crystal; symmetry; system; method; remark; result; experiment
Li2BeSnSe4; I-4; at 1 GPa; rev-vdW-DF2; -; harmonic mean of the directional hole effective masses 0.517 m_0; -
SnPt2S3Se3; P3m1; -1.6% biaxial strain in the (0001) plane; r2SCAN+D3(BJ)-ATM; -; "harmonic mean of the directional hole effective masses 0.626 m_0; elastic strain energy 6.539 meV atom⁻¹; mean in-plane stress σ_∥ (positive = tensile) -3.061 GPa"; -
SnPtS4; P3m1; -3% biaxial strain in the (0001) plane, other dimensions held; DFT (LDA); -; harmonic mean of the directional hole effective masses 1.037 m_0; -
C20H17ClN2O4; P1; at 8 GPa; r2SCAN+D3(BJ); doubtful; harmonic mean of the directional hole effective masses 2.039 m_0; -
C7H4Br2Se; P2_1/m; -; r2SCAN+rVV10; doubtful; harmonic mean of the directional hole effective masses 2.910 m_0; -
La6MoO12; R-3; -; DFT-PBEsol; doubtful; harmonic mean of the directional hole effective masses 2.745 m_0; -
C10H24Cu2N4O8; P-1; at 4 GPa; HSE12s; not the ground state; "harmonic mean of the directional hole effective masses 1.848 m_0; maximum spin magnetic moment on a single atom 0.787 Bohr magnetons"; -
ordered Ba0.5Sr0.5WO4; I-4; -; GAM; doubtful; harmonic mean of the directional hole effective masses 3.232 m_0; -
W3S2Se4; P3m1; -; GFN1-xTB (tight binding); doubtful: it relaxed to a cell whose proportions differ from the given one's by over 8%; harmonic mean of the directional hole effective masses 0.989 m_0; -
MgY2Te4; R-3m; -; r2SCAN+D3(BJ); -; "harmonic mean of the directional hole effective masses 0.621 m_0; arithmetic mean of the Voigt and Reuss shear moduli 18.50 GPa; E_Hill 46.08 GPa; C11 72.33 GPa; C12 19.39 GPa"; -
Ti3Si4C7; R3m; -; DFT-r2SCAN; -; harmonic mean of the directional hole effective masses 0.746 m_0; -
MgHgZnSe3; P63mc; at 6 GPa; DFT (LDA); -; harmonic mean of the directional hole effective masses 0.294 m_0; -
C6H10S6; C2; at 6 GPa; r2SCAN+D3(BJ); -; harmonic mean of the directional hole effective masses 2.921 m_0; -
LiNbO3-type ZnSnO3; -; -; WC; doubtful; harmonic mean of the directional hole effective masses 2.652 m_0; -
Li3RhH6; C2/m; -; MS2; -; harmonic mean of the directional hole effective masses 0.557 m_0; -
monoclinic Ag2CO3; -; +1.5% uniaxial strain along [100]; BEEF-vdW; doubtful; harmonic mean of the directional hole effective masses 1.271 m_0; -
YLuSi2O7; C2; on the lattice of YLuGe2O7; mBJ; doubtful; harmonic mean of the directional hole effective masses 3.785 m_0; -
LaSc3O6; Imm2; -1% biaxial strain in the (010) plane; DFT-PBEsol; -; "harmonic mean of the directional hole effective masses 1.038 m_0; elastic strain energy 2.764 meV atom⁻¹; mean in-plane stress σ_∥ (positive = tensile) -3.383 GPa"; -
rhombohedral Al4C3; R-3m; -; r2SCAN+rVV10; -; harmonic mean of the directional hole effective masses 0.750 m_0; -
ZnTe; P6_422; at 4 GPa; DFT-r2SCAN; -; harmonic mean of the directional hole effective masses 0.302 m_0; ZnTe (phase not stated) at ambient pressure: hole mass 0.6 m_e (weighted average)
CS2; P42/mnm; -; r2SCAN+rVV10; doubtful; harmonic mean of the directional hole effective masses 1.183 m_0; -
Na2NiO2; Immm; -0.5% biaxial strain in the (100) plane; DFT-r2SCAN; -; "harmonic mean of the directional hole effective masses 3.451 m_0; elastic strain energy 0.354 meV atom⁻¹; mean in-plane stress σ_∥ (positive = tensile) -0.927 GPa"; -
KLaI4; P4/mmm; -; LAK; -; harmonic mean of the directional hole effective masses 0.734 m_0; -
Y6MoO12; R-3; -; r2SCAN+D3(BJ); -; harmonic mean of the directional hole effective masses 2.161 m_0; -
Ba2Ca2Sb2Se; I4/mmm; -; WC; -; harmonic mean of the directional hole effective masses 0.390 m_0; -
RbK2Cu3P2; R-3m; +2.25% uniaxial strain along [11-20]; DFT-PBEsol; -; "harmonic mean of the directional hole effective masses 0.740 m_0; elastic strain energy 1.099 meV atom⁻¹; uniaxial stress σ (positive in tension) 0.671 GPa"; -
SrCa2Tl4O9; R32; -; rSCAN; doubtful; harmonic mean of the directional hole effective masses 1.690 m_0; -
MgAl2O4 spinel; -; -1% biaxial strain in the (110) plane; TASK; -; harmonic mean of the directional hole effective masses 2.142 m_0; -
Ba2SOCl2; C2; on the lattice of Ca2SOCl2; rev-vdW-DF2; doubtful; harmonic mean of the directional hole effective masses 1.648 m_0; -
BaSrTl4S4; P2/m; -; N12; -; harmonic mean of the directional hole effective masses 0.394 m_0; -
1T-HfSe2; -; +3% uniaxial strain along [0001], other dimensions held; GLLB-SC; -; harmonic mean of the directional hole effective masses 0.300 m_0; -
InSH; Pm; -; r2SCAN+D4; -; harmonic mean of the directional hole effective masses 2.543 m_0; -